First-principles data

formula; space group; functional; remark; result
rhombohedral PdMnS2; R-3m, no. 166; DFT-r2SCAN; doubtful: it relaxed to a cell whose proportions differ from the given one's by over 8%; "density of states within about 0.2 eV of the Fermi energy 0.399 states/eV per atom; ⟨v_F⟩ 3.414 10⁵ m/s; spin polarization near the Fermi level 26.40 %; maximum spin magnetic moment on a single atom 3.375 Bohr magnetons"
Heusler AlRu2Ti; -; PBEsol+SOC; -; "density of states within about 0.2 eV of the Fermi energy 0.914 states/eV per atom; ⟨v_F⟩ 3.289 10⁵ m/s"